DFT results

Compound & System & Method & Remark & Core-electron binding energy shift ΔCEBE of Ga 2p from the Ga mean in the defect-free film [eV] \\
\hline
amorphous InGaZnO4 (cooled at 270 K/ps) & Ga atom (neighbours O at 1.82, 1.87 and 1.91 Å; H at 1.55 Å; nearest metal Ga at 3.12 Å; 1.55 Å from the defect) at an O vacancy holding one H (charge -1; as H on metal; the missing O was bonded to 1 In, 1 Ga and 2 Zn; nearest metals Ga at 1.9 Å, Zn at 2.4 Å, Zn at 2.5 Å, In at 2.9 Å and Ga at 3.4 Å) & r2SCAN ΔSCF & not checked against measurements; a learned potential made the glass; it may ionize in a larger cell; metals trap two of the electrons, and in HSE06 such forms are almost never as stable as charge +1; without the cell's charged background, about 0.2 eV higher per unit of positive charge & 0.01 \\